Calculated properties

With collision-limit rate theory on PBE0-D3(BJ)//ωB97X-D3(BJ), we obtain for the gas-phase protolysis Co(tmeda)Cl2 + H2O2 → Co(tmeda)(OOH)Cl + HCl (tmeda: tetramethylethylenediamine) (remark: the same calculation in ωB97M-V missed its lab check on rates; no saddle was found, and the real rate may be far lower) a log10 of an upper bound on the rate constant in cm³ molecule⁻¹ s⁻¹ (100 °C, high-pressure limit) of -20.3, a log10 of an upper bound on the rate constant in cm³ molecule⁻¹ s⁻¹ (200 °C, high-pressure limit) of -18.1, a log10 of an upper bound on the rate constant in cm³ molecule⁻¹ s⁻¹ (300 °C, high-pressure limit) of -16.6 and a log10 of an upper bound on the rate constant in cm³ molecule⁻¹ s⁻¹ (400 °C, high-pressure limit) of -15.6. Calculations on the gas-phase formation of Sc(CH3CH2O)Br2 and HBr from ScBr3 and CH3CH2OH by protonolysis with collision-limit rate theory on PBE0-D3(BJ)//ωB97X-D3(BJ) (remark: the same calculation in ωB97M-V missed its lab check on rates; no saddle was found, and the real rate may be far lower; the pair may be trapped as a complex) yield a log10 of an upper bound on the rate constant in cm³ molecule⁻¹ s⁻¹ (100 °C, high-pressure limit) of -11.3, a log10 of an upper bound on the rate constant in cm³ molecule⁻¹ s⁻¹ (200 °C, high-pressure limit) of -11.0, a log10 of an upper bound on the rate constant in cm³ molecule⁻¹ s⁻¹ (300 °C, high-pressure limit) of -10.8 and a log10 of an upper bound on the rate constant in cm³ molecule⁻¹ s⁻¹ (400 °C, high-pressure limit) of -10.7. With collision-limit rate theory on r2SCAN-D4//ωB97X-D3(BJ), we obtain for the reaction of YCl3 with SiHCl3 to form Y(SiCl3)Cl2 and HCl in the gas phase (remark: not checked against measurements; no saddle was found, and the real rate may be far lower; a species has a lower isomer; an atom bridges the metal and another atom in the product) a log10 of an upper bound on the rate constant in cm³ molecule⁻¹ s⁻¹ (100 °C, high-pressure limit) of -31.1, a log10 of an upper bound on the rate constant in cm³ molecule⁻¹ s⁻¹ (200 °C, high-pressure limit) of -26.6, a log10 of an upper bound on the rate constant in cm³ molecule⁻¹ s⁻¹ (300 °C, high-pressure limit) of -23.7 and a log10 of an upper bound on the rate constant in cm³ molecule⁻¹ s⁻¹ (400 °C, high-pressure limit) of -21.6. Calculations on the gas-phase protolysis W((CH3)3CN)2(N(CH3)2)2 + HI → W((CH3)3CN)2(N(CH3)2)I + HN(CH3)2 with collision theory for hard spheres 5 Å across (remark: not checked against measurements; no saddle was found, and the real rate may be far lower) yield a log10 of an upper bound on the rate constant in cm³ molecule⁻¹ s⁻¹ (100 °C, high-pressure limit) of -9.7, a log10 of an upper bound on the rate constant in cm³ molecule⁻¹ s⁻¹ (200 °C, high-pressure limit) of -9.6, a log10 of an upper bound on the rate constant in cm³ molecule⁻¹ s⁻¹ (300 °C, high-pressure limit) of -9.6 and a log10 of an upper bound on the rate constant in cm³ molecule⁻¹ s⁻¹ (400 °C, high-pressure limit) of -9.5. With collision-limit rate theory on PBE0-D3(BJ)//ωB97X-D3(BJ), we obtain for the gas-phase protolysis ScCl3 + PH3 → Sc(PH2)Cl2 + HCl (remark: the same calculation in ωB97M-V missed its lab check on rates; no saddle was found, and the real rate may be far lower) a log10 of an upper bound on the rate constant in cm³ molecule⁻¹ s⁻¹ (100 °C, high-pressure limit) of -29.4, a log10 of an upper bound on the rate constant in cm³ molecule⁻¹ s⁻¹ (200 °C, high-pressure limit) of -24.9, a log10 of an upper bound on the rate constant in cm³ molecule⁻¹ s⁻¹ (300 °C, high-pressure limit) of -21.9 and a log10 of an upper bound on the rate constant in cm³ molecule⁻¹ s⁻¹ (400 °C, high-pressure limit) of -19.8. With collision-limit rate theory on PW6B95-D3(BJ)//ωB97X-D3(BJ), we obtain for the gas-phase formation of TaH4I and HI from TaH3I2 and H2 by protonolysis (remark: the same calculation in ωB97M-V missed its lab check on rates; no saddle was found, and the real rate may be far lower) a log10 of an upper bound on the rate constant in cm³ molecule⁻¹ s⁻¹ (100 °C, high-pressure limit) of -34.2, a log10 of an upper bound on the rate constant in cm³ molecule⁻¹ s⁻¹ (200 °C, high-pressure limit) of -28.6, a log10 of an upper bound on the rate constant in cm³ molecule⁻¹ s⁻¹ (300 °C, high-pressure limit) of -25.0 and a log10 of an upper bound on the rate constant in cm³ molecule⁻¹ s⁻¹ (400 °C, high-pressure limit) of -22.5. With collision theory for hard spheres 5 Å across, we obtain for the bimolecular gas-phase insertion step SiHCl + TaCl5 → Ta(SiHCl2)Cl4 (remark: not checked against measurements; no saddle was found, and the real rate may be far lower; may be far slower at low pressure) a log10 of an upper bound on the rate constant in cm³ molecule⁻¹ s⁻¹ (100 °C, high-pressure limit) of -9.5, a log10 of an upper bound on the rate constant in cm³ molecule⁻¹ s⁻¹ (200 °C, high-pressure limit) of -9.5, a log10 of an upper bound on the rate constant in cm³ molecule⁻¹ s⁻¹ (300 °C, high-pressure limit) of -9.4 and a log10 of an upper bound on the rate constant in cm³ molecule⁻¹ s⁻¹ (400 °C, high-pressure limit) of -9.4. Calculations on Al(C2H5)2F + Zn(C2H5)2 → Al(C2H5)3 + Zn(C2H5)F (gas-phase ligand exchange) with collision-limit rate theory on PW6B95-D3(BJ)//ωB97X-D3(BJ) (remark: not checked against measurements; no saddle was found, and the real rate may be far lower) yield a log10 of an upper bound on the rate constant in cm³ molecule⁻¹ s⁻¹ (100 °C, high-pressure limit) of -22.3, a log10 of an upper bound on the rate constant in cm³ molecule⁻¹ s⁻¹ (200 °C, high-pressure limit) of -19.7, a log10 of an upper bound on the rate constant in cm³ molecule⁻¹ s⁻¹ (300 °C, high-pressure limit) of -18.0 and a log10 of an upper bound on the rate constant in cm³ molecule⁻¹ s⁻¹ (400 °C, high-pressure limit) of -16.8. With collision-limit rate theory on PW6B95-D3(BJ)//ωB97X-D3(BJ), we obtain for the oxidative addition reaction RhH(PF3)3 + SiH2Cl2 → RhH2(SiHCl2)(PF3)3 in the gas phase (remark: the same calculation in ωB97M-V missed its lab check on rates; no saddle was found, and the real rate may be far lower; may be far slower at low pressure) a log10 of an upper bound on the rate constant in cm³ molecule⁻¹ s⁻¹ (100 °C, high-pressure limit) of -9.6, a log10 of an upper bound on the rate constant in cm³ molecule⁻¹ s⁻¹ (200 °C, high-pressure limit) of -9.6, a log10 of an upper bound on the rate constant in cm³ molecule⁻¹ s⁻¹ (300 °C, high-pressure limit) of -9.5 and a log10 of an upper bound on the rate constant in cm³ molecule⁻¹ s⁻¹ (400 °C, high-pressure limit) of -9.7. With collision-limit rate theory on r2SCAN-D4//ωB97X-D3(BJ), we obtain for the gas-phase protolysis AlF3 + (CH3)3CNH2 → Al((CH3)3CNH)F2 + HF (remark: the same calculation in ωB97M-V missed its lab check on rates; no saddle was found, and the real rate may be far lower; the pair may be trapped as a complex) a log10 of an upper bound on the rate constant in cm³ molecule⁻¹ s⁻¹ (100 °C, high-pressure limit) of -21.3, a log10 of an upper bound on the rate constant in cm³ molecule⁻¹ s⁻¹ (200 °C, high-pressure limit) of -19.0, a log10 of an upper bound on the rate constant in cm³ molecule⁻¹ s⁻¹ (300 °C, high-pressure limit) of -17.5 and a log10 of an upper bound on the rate constant in cm³ molecule⁻¹ s⁻¹ (400 °C, high-pressure limit) of -16.4. With collision theory for hard spheres 5 Å across, we obtain for the gas-phase reaction Hf(CH3O)(MeCp)2(CH3) + Si(O)(OSiH3)2 → Hf(OSi(OCH3)(OSiH3)2)(MeCp)2(CH3) (second reactant: a molecular model of a silanone, which is an Si=O; surface modeled: silica) (remark: not checked against measurements; no saddle was found, and the real rate may be far lower) a log10 of an upper bound on the rate constant in cm³ molecule⁻¹ s⁻¹ (100 °C, high-pressure limit) of -9.7, a log10 of an upper bound on the rate constant in cm³ molecule⁻¹ s⁻¹ (200 °C, high-pressure limit) of -9.6, a log10 of an upper bound on the rate constant in cm³ molecule⁻¹ s⁻¹ (300 °C, high-pressure limit) of -9.6 and a log10 of an upper bound on the rate constant in cm³ molecule⁻¹ s⁻¹ (400 °C, high-pressure limit) of -9.5. With collision-limit rate theory on r2SCAN-D4//ωB97X-D3(BJ), we obtain for GaH2(C2H5) + AlH3 → GaH3 + AlH2(C2H5) (gas-phase ligand exchange) (remark: not checked against measurements; no saddle was found, and the real rate may be far lower; the pair may be trapped as a complex) a log10 of an upper bound on the rate constant in cm³ molecule⁻¹ s⁻¹ (100 °C, high-pressure limit) of -9.4, a log10 of an upper bound on the rate constant in cm³ molecule⁻¹ s⁻¹ (200 °C, high-pressure limit) of -9.3, a log10 of an upper bound on the rate constant in cm³ molecule⁻¹ s⁻¹ (300 °C, high-pressure limit) of -9.3 and a log10 of an upper bound on the rate constant in cm³ molecule⁻¹ s⁻¹ (400 °C, high-pressure limit) of -9.3. Calculations on the gas-phase protolysis Al(CH3)2Cl + CH3CH2OH → Al(CH3CH2O)(CH3)2 + HCl with collision-limit rate theory on PW6B95-D3(BJ)//ωB97X-D3(BJ) (remark: the same calculation in ωB97M-V missed its lab check on rates; no saddle was found, and the real rate may be far lower) yield a log10 of an upper bound on the rate constant in cm³ molecule⁻¹ s⁻¹ (100 °C, high-pressure limit) of -14.4, a log10 of an upper bound on the rate constant in cm³ molecule⁻¹ s⁻¹ (200 °C, high-pressure limit) of -13.6, a log10 of an upper bound on the rate constant in cm³ molecule⁻¹ s⁻¹ (300 °C, high-pressure limit) of -13.0 and a log10 of an upper bound on the rate constant in cm³ molecule⁻¹ s⁻¹ (400 °C, high-pressure limit) of -12.6. Calculations on the gas-phase ligand exchange AlH2(CH3) + BH3 → AlH3 + BH2CH3 with collision-limit rate theory on CCSD(T)//ωB97X-D3(BJ) (remark: not checked against measurements; no saddle was found, and the real rate may be far lower; the pair may be trapped as a complex) yield a log10 of an upper bound on the rate constant in cm³ molecule⁻¹ s⁻¹ (100 °C, high-pressure limit) of -9.2, a log10 of an upper bound on the rate constant in cm³ molecule⁻¹ s⁻¹ (200 °C, high-pressure limit) of -9.2, a log10 of an upper bound on the rate constant in cm³ molecule⁻¹ s⁻¹ (300 °C, high-pressure limit) of -9.2 and a log10 of an upper bound on the rate constant in cm³ molecule⁻¹ s⁻¹ (400 °C, high-pressure limit) of -9.1. Calculations on WH3F3 + AlH3 → WH4F2 + AlH2F (gas-phase ligand exchange) with collision theory for hard spheres 5 Å across (remark: not checked against measurements; no saddle was found, and the real rate may be far lower; the pair may be trapped as a complex) yield a log10 of an upper bound on the rate constant in cm³ molecule⁻¹ s⁻¹ (100 °C, high-pressure limit) of -9.4, a log10 of an upper bound on the rate constant in cm³ molecule⁻¹ s⁻¹ (200 °C, high-pressure limit) of -9.3, a log10 of an upper bound on the rate constant in cm³ molecule⁻¹ s⁻¹ (300 °C, high-pressure limit) of -9.3 and a log10 of an upper bound on the rate constant in cm³ molecule⁻¹ s⁻¹ (400 °C, high-pressure limit) of -9.2. Calculations on the gas-phase protolysis Cu(iPr-amd) + CH3CH(CH3)OH → Cu(CH3CH(CH3)O) + HiPr-amd (HiPr-amd: N,N'-diisopropylacetamidine, iPr-amd: N,N'-diisopropylacetamidinate) with collision-limit rate theory on PBE0-D3(BJ)//ωB97X-D3(BJ) (remark: the same calculation in ωB97M-V missed its lab check on rates; no saddle was found, and the real rate may be far lower; the pair may be trapped as a complex) yield a log10 of an upper bound on the rate constant in cm³ molecule⁻¹ s⁻¹ (100 °C, high-pressure limit) of -16.2, a log10 of an upper bound on the rate constant in cm³ molecule⁻¹ s⁻¹ (200 °C, high-pressure limit) of -14.7, a log10 of an upper bound on the rate constant in cm³ molecule⁻¹ s⁻¹ (300 °C, high-pressure limit) of -13.7 and a log10 of an upper bound on the rate constant in cm³ molecule⁻¹ s⁻¹ (400 °C, high-pressure limit) of -13.0. With collision-limit rate theory on PBE0-D3(BJ)//ωB97X-D3(BJ), we obtain for WH3Br2 + AlH3 → WH4Br + AlH2Br (gas-phase ligand exchange) (remark: not checked against measurements; no saddle was found, and the real rate may be far lower; the pair may be trapped as a complex; strong spin-orbit coupling is left out) a log10 of an upper bound on the rate constant in cm³ molecule⁻¹ s⁻¹ (100 °C, high-pressure limit) of -9.4, a log10 of an upper bound on the rate constant in cm³ molecule⁻¹ s⁻¹ (200 °C, high-pressure limit) of -9.4, a log10 of an upper bound on the rate constant in cm³ molecule⁻¹ s⁻¹ (300 °C, high-pressure limit) of -9.3 and a log10 of an upper bound on the rate constant in cm³ molecule⁻¹ s⁻¹ (400 °C, high-pressure limit) of -9.3. With collision-limit rate theory on CCSD(T)//ωB97X-D3(BJ), we obtain for the gas-phase formation of MoO(OOH)Cl2 and HCl from MoOCl3 and H2O2 by protonolysis (remark: the same calculation in ωB97M-V missed its lab check on rates; no saddle was found, and the real rate may be far lower; a second search found a slower path, over a saddle) a log10 of an upper bound on the rate constant in cm³ molecule⁻¹ s⁻¹ (100 °C, high-pressure limit) of -9.4, a log10 of an upper bound on the rate constant in cm³ molecule⁻¹ s⁻¹ (200 °C, high-pressure limit) of -9.4, a log10 of an upper bound on the rate constant in cm³ molecule⁻¹ s⁻¹ (300 °C, high-pressure limit) of -9.5 and a log10 of an upper bound on the rate constant in cm³ molecule⁻¹ s⁻¹ (400 °C, high-pressure limit) of -9.5. With collision-limit rate theory on ωB97M-V//ωB97X-D3(BJ), we obtain for the gas-phase formation of MoH3Cl and HCl from MoH2Cl2 and H2 by protonolysis (remark: this method missed its lab check on rates; no saddle was found, and the real rate may be far lower) a log10 of an upper bound on the rate constant in cm³ molecule⁻¹ s⁻¹ (100 °C, high-pressure limit) of -27.7, a log10 of an upper bound on the rate constant in cm³ molecule⁻¹ s⁻¹ (200 °C, high-pressure limit) of -23.6, a log10 of an upper bound on the rate constant in cm³ molecule⁻¹ s⁻¹ (300 °C, high-pressure limit) of -20.9 and a log10 of an upper bound on the rate constant in cm³ molecule⁻¹ s⁻¹ (400 °C, high-pressure limit) of -19.1. Calculations on the gas-phase oxygen transfer IrCp + N2O → IrOCp + N2 with collision theory for hard spheres 5 Å across (remark: not checked against measurements; no saddle was found, and the real rate may be far lower; needs a change of spin, so may be far slower) yield a log10 of an upper bound on the rate constant in cm³ molecule⁻¹ s⁻¹ (100 °C, singlet path, high-pressure limit) of -9.4, a log10 of an upper bound on the rate constant in cm³ molecule⁻¹ s⁻¹ (200 °C, singlet path, high-pressure limit) of -9.4, a log10 of an upper bound on the rate constant in cm³ molecule⁻¹ s⁻¹ (300 °C, singlet path, high-pressure limit) of -9.4 and a log10 of an upper bound on the rate constant in cm³ molecule⁻¹ s⁻¹ (400 °C, singlet path, high-pressure limit) of -9.3. With collision-limit rate theory on ωB97M-V//ωB97X-D3(BJ), we obtain for the gas-phase protolysis Hf(OH)F3 + H2O → Hf(OH)2F2 + HF (remark: this method missed its lab check on rates; no saddle was found, and the real rate may be far lower) a log10 of an upper bound on the rate constant in cm³ molecule⁻¹ s⁻¹ (100 °C, high-pressure limit) of -15.4, a log10 of an upper bound on the rate constant in cm³ molecule⁻¹ s⁻¹ (200 °C, high-pressure limit) of -14.0, a log10 of an upper bound on the rate constant in cm³ molecule⁻¹ s⁻¹ (300 °C, high-pressure limit) of -13.0 and a log10 of an upper bound on the rate constant in cm³ molecule⁻¹ s⁻¹ (400 °C, high-pressure limit) of -12.3. With collision-limit rate theory on PBE0-D3(BJ)//ωB97X-D3(BJ), we obtain for Ti(CH3)3Br + Al(CH3)3 → Ti(CH3)4 + Al(CH3)2Br (gas-phase ligand exchange) (remark: not checked against measurements; no saddle was found, and the real rate may be far lower) a log10 of an upper bound on the rate constant in cm³ molecule⁻¹ s⁻¹ (100 °C, high-pressure limit) of -14.0, a log10 of an upper bound on the rate constant in cm³ molecule⁻¹ s⁻¹ (200 °C, high-pressure limit) of -13.0, a log10 of an upper bound on the rate constant in cm³ molecule⁻¹ s⁻¹ (300 °C, high-pressure limit) of -12.3 and a log10 of an upper bound on the rate constant in cm³ molecule⁻¹ s⁻¹ (400 °C, high-pressure limit) of -11.9. With collision-limit rate theory on ωB97M-V//ωB97X-D3(BJ), we obtain for the gas-phase ligand exchange Sc(C2H5)Br2 + Zn(C2H5)2 → Sc(C2H5)2Br + Zn(C2H5)Br (remark: not checked against measurements; no saddle was found, and the real rate may be far lower) a log10 of an upper bound on the rate constant in cm³ molecule⁻¹ s⁻¹ (100 °C, high-pressure limit) of -16.4, a log10 of an upper bound on the rate constant in cm³ molecule⁻¹ s⁻¹ (200 °C, high-pressure limit) of -15.0, a log10 of an upper bound on the rate constant in cm³ molecule⁻¹ s⁻¹ (300 °C, high-pressure limit) of -14.1 and a log10 of an upper bound on the rate constant in cm³ molecule⁻¹ s⁻¹ (400 °C, high-pressure limit) of -13.4. With collision-limit rate theory on CCSD(T)//ωB97X-D3(BJ), we obtain for the gas-phase protolysis TiH3Br + H2 → TiH4 + HBr (remark: the same calculation in ωB97M-V missed its lab check on rates; no saddle was found, and the real rate may be far lower) a log10 of an upper bound on the rate constant in cm³ molecule⁻¹ s⁻¹ (100 °C, high-pressure limit) of -38.3, a log10 of an upper bound on the rate constant in cm³ molecule⁻¹ s⁻¹ (200 °C, high-pressure limit) of -32.1, a log10 of an upper bound on the rate constant in cm³ molecule⁻¹ s⁻¹ (300 °C, high-pressure limit) of -28.1 and a log10 of an upper bound on the rate constant in cm³ molecule⁻¹ s⁻¹ (400 °C, high-pressure limit) of -25.2. With collision-limit rate theory on ωB97M-V//ωB97X-D3(BJ), we obtain for CoCl2 + Zn(C2H5)2 → Co(C2H5)Cl + Zn(C2H5)Cl (gas-phase ligand exchange) (remark: not checked against measurements; no saddle was found, and the real rate may be far lower; the pair may be trapped as a complex) a log10 of an upper bound on the rate constant in cm³ molecule⁻¹ s⁻¹ (100 °C, high-pressure limit) of -9.8, a log10 of an upper bound on the rate constant in cm³ molecule⁻¹ s⁻¹ (200 °C, high-pressure limit) of -9.7, a log10 of an upper bound on the rate constant in cm³ molecule⁻¹ s⁻¹ (300 °C, high-pressure limit) of -9.6 and a log10 of an upper bound on the rate constant in cm³ molecule⁻¹ s⁻¹ (400 °C, high-pressure limit) of -9.5. With collision-limit rate theory on ωB97M-V//ωB97X-D3(BJ), we obtain for the gas-phase protolysis Rh(acac)(cod) + CH3CH(CH3)OH → Rh(CH3CH(CH3)O)(cod) + Hacac (Hacac: acetylacetone (enol), acac: acetylacetonate, cod: 1,5-cyclooctadiene) (remark: this method missed its lab check on rates; no saddle was found, and the real rate may be far lower) a log10 of an upper bound on the rate constant in cm³ molecule⁻¹ s⁻¹ (100 °C, high-pressure limit) of -27.0, a log10 of an upper bound on the rate constant in cm³ molecule⁻¹ s⁻¹ (200 °C, high-pressure limit) of -23.2, a log10 of an upper bound on the rate constant in cm³ molecule⁻¹ s⁻¹ (300 °C, high-pressure limit) of -20.7 and a log10 of an upper bound on the rate constant in cm³ molecule⁻¹ s⁻¹ (400 °C, high-pressure limit) of -18.9. Calculations on the gas-phase ligand exchange HfH2F2 + BH3 → HfH3F + BH2F with collision-limit rate theory on PBE0-D3(BJ)//ωB97X-D3(BJ) (remark: not checked against measurements; no saddle was found, and the real rate may be far lower; the pair may be trapped as a complex) yield a log10 of an upper bound on the rate constant in cm³ molecule⁻¹ s⁻¹ (100 °C, high-pressure limit) of -21.7, a log10 of an upper bound on the rate constant in cm³ molecule⁻¹ s⁻¹ (200 °C, high-pressure limit) of -18.9, a log10 of an upper bound on the rate constant in cm³ molecule⁻¹ s⁻¹ (300 °C, high-pressure limit) of -17.2 and a log10 of an upper bound on the rate constant in cm³ molecule⁻¹ s⁻¹ (400 °C, high-pressure limit) of -15.9. Calculations on Ti(CH3)3F + Al(CH3)3 → Ti(CH3)4 + Al(CH3)2F (gas-phase ligand exchange) with collision-limit rate theory on PW6B95-D3(BJ)//ωB97X-D3(BJ) (remark: not checked against measurements; no saddle was found, and the real rate may be far lower) yield a log10 of an upper bound on the rate constant in cm³ molecule⁻¹ s⁻¹ (100 °C, high-pressure limit) of -13.7, a log10 of an upper bound on the rate constant in cm³ molecule⁻¹ s⁻¹ (200 °C, high-pressure limit) of -12.7, a log10 of an upper bound on the rate constant in cm³ molecule⁻¹ s⁻¹ (300 °C, high-pressure limit) of -12.1 and a log10 of an upper bound on the rate constant in cm³ molecule⁻¹ s⁻¹ (400 °C, high-pressure limit) of -11.6. With collision theory for hard spheres 5 Å across, we obtain for the gas-phase oxidative addition Rh(EtCp) + PH3 → RhH(EtCp)(PH2) (remark: not checked against measurements; no saddle was found, and the real rate may be far lower; needs a change of spin, so may be far slower; may be far slower at low pressure) a log10 of an upper bound on the rate constant in cm³ molecule⁻¹ s⁻¹ (100 °C, singlet path, high-pressure limit) of -9.4, a log10 of an upper bound on the rate constant in cm³ molecule⁻¹ s⁻¹ (200 °C, singlet path, high-pressure limit) of -9.3, a log10 of an upper bound on the rate constant in cm³ molecule⁻¹ s⁻¹ (300 °C, singlet path, high-pressure limit) of -9.3 and a log10 of an upper bound on the rate constant in cm³ molecule⁻¹ s⁻¹ (400 °C, singlet path, high-pressure limit) of -9.3. Calculations on the gas-phase ligand-transfer reaction leading from HfI4 + Al(N(CH3)2)3 to Hf(N(CH3)2)I3 + Al(N(CH3)2)2I with collision theory for hard spheres 5 Å across (remark: not checked against measurements; no saddle was found, and the real rate may be far lower; the pair may be trapped as a complex) yield a log10 of an upper bound on the rate constant in cm³ molecule⁻¹ s⁻¹ (100 °C, high-pressure limit) of -9.7, a log10 of an upper bound on the rate constant in cm³ molecule⁻¹ s⁻¹ (200 °C, high-pressure limit) of -9.7, a log10 of an upper bound on the rate constant in cm³ molecule⁻¹ s⁻¹ (300 °C, high-pressure limit) of -9.6 and a log10 of an upper bound on the rate constant in cm³ molecule⁻¹ s⁻¹ (400 °C, high-pressure limit) of -9.6. With collision-limit rate theory on r2SCAN-D4//ωB97X-D3(BJ), we obtain for WBr5 + Al(CH3)2Cl → WBr4Cl + Al(CH3)2Br (gas-phase ligand exchange) (remark: not checked against measurements; no saddle was found, and the real rate may be far lower; strong spin-orbit coupling is left out) a log10 of an upper bound on the rate constant in cm³ molecule⁻¹ s⁻¹ (100 °C, high-pressure limit) of -9.9, a log10 of an upper bound on the rate constant in cm³ molecule⁻¹ s⁻¹ (200 °C, high-pressure limit) of -9.9, a log10 of an upper bound on the rate constant in cm³ molecule⁻¹ s⁻¹ (300 °C, high-pressure limit) of -9.8 and a log10 of an upper bound on the rate constant in cm³ molecule⁻¹ s⁻¹ (400 °C, high-pressure limit) of -9.8. With collision theory for hard spheres 5 Å across, we obtain for RhCl(PF3)2 + Al(C2H5)3 → Rh(C2H5)(PF3)2 + Al(C2H5)2Cl (gas-phase ligand exchange) (remark: not checked against measurements; no saddle was found, and the real rate may be far lower; one step's saddle wasn't found in DFT) a log10 of an upper bound on the rate constant in cm³ molecule⁻¹ s⁻¹ (100 °C, high-pressure limit) of -9.6, a log10 of an upper bound on the rate constant in cm³ molecule⁻¹ s⁻¹ (200 °C, high-pressure limit) of -9.6, a log10 of an upper bound on the rate constant in cm³ molecule⁻¹ s⁻¹ (300 °C, high-pressure limit) of -9.5 and a log10 of an upper bound on the rate constant in cm³ molecule⁻¹ s⁻¹ (400 °C, high-pressure limit) of -9.5.